With collision-limit rate theory on ωB97M-V//ωB97X-D3(BJ), we obtain for the protonolysis reaction Al(OH)2Cl(g) + H2O(g) → Al(OH)3(g) + HCl(g) (remark: this method missed its lab check on rates; no saddle was found, and the real rate may be far lower) a log₁₀ of an upper limit to the reaction efficiency per collision at 100 °C in the high-pressure limit of -3.8, a log₁₀ of an upper limit to the reaction efficiency per collision at 200 °C in the high-pressure limit of -3.2, a log₁₀ of an upper limit to the reaction efficiency per collision at 300 °C in the high-pressure limit of -2.7 and a log₁₀ of an upper limit to the reaction efficiency per collision at 400 °C in the high-pressure limit of -2.4. Calculations on the gas-phase ligand exchange CoCl2 + SiH3N(CH3)2 → Co(N(CH3)2)Cl + SiH3Cl with collision-limit rate theory on ωB97M-V//ωB97X-D3(BJ) (remark: not checked against measurements; no saddle was found, and the real rate may be far lower) yield a log₁₀ of an upper limit to the reaction efficiency per collision at 100 °C in the high-pressure limit of -5.9, a log₁₀ of an upper limit to the reaction efficiency per collision at 200 °C in the high-pressure limit of -4.5, a log₁₀ of an upper limit to the reaction efficiency per collision at 300 °C in the high-pressure limit of -3.6 and a log₁₀ of an upper limit to the reaction efficiency per collision at 400 °C in the high-pressure limit of -3.0.